Simulation summary

Compound & Space group & Theory & Result \\
\hline
SrCaBr4 & P2/m & MACE-MPA-0+D3(BJ) (machine-learned potential) & maximum phonon frequency at Γ (simulation cell) 210.3 cm^-1 \\
ordered LuTa0.5Nb0.5O4 & I-4 & SevenNet-l3i5 (machine-learned potential) & maximum phonon frequency at Γ (simulation cell) 772.5 cm^-1 \\
Cs4Br2IClF4 & Amm2 & HSE06 hybrid DFT & maximum phonon frequency at Γ (simulation cell) 374.6 cm^-1; enthalpy of mixing ΔH_mix from the I4mm end members Cs2BrClF2 and Cs2BrIF2 5.491 meV/atom \\
CdSe & P3221 & rVV10 & maximum phonon frequency at Γ (simulation cell) 190.9 cm^-1 \\
Cs4Rb2OTe2 & C2/m & r2SCAN meta-GGA & maximum phonon frequency at Γ (simulation cell) 236.5 cm^-1; enthalpy of mixing ΔH_mix from the P-3m1 end members Cs6OTe2 and Rb6OTe2 5.561 meV/atom \\
ordered Ta0.5Nb0.5Ga & Pm & PET-MAD-S 1.6 (machine-learned potential) & maximum phonon frequency at Γ (simulation cell) 295.1 cm^-1; enthalpy of mixing ΔH_mix from the Cmcm end members NbGa and TaGa 0.120 meV/atom \\
Gd2O2Se & P-3m1 & MACE-MPA-0 (machine-learned potential) & maximum phonon frequency at Γ (simulation cell) 452.1 cm^-1 \\
Lu3BiSb2O6 & C2/m & r2SCAN meta-GGA & maximum phonon frequency at Γ (simulation cell) 572.2 cm^-1 \\
Sr4CoAu & P4/mmm & SevenNet-0 (machine-learned potential) & maximum phonon frequency at Γ (simulation cell) 113.1 cm^-1 \\
HgSe & Cmc2_1 & Stillinger-Weber (force field) & maximum phonon frequency at Γ (simulation cell) 216.3 cm^-1 \\
B2AsP & Pmc2_1 & DFT (PBEsol) & maximum phonon frequency at Γ (simulation cell) 784.0 cm^-1; enthalpy of mixing ΔH_mix from the P63mc end members BP and BAs 7.674 meV/atom \\
HfAu2CuZn2 & C2/m & SevenNet-l3i5 (machine-learned potential) & maximum phonon frequency at Γ (simulation cell) 192.4 cm^-1 \\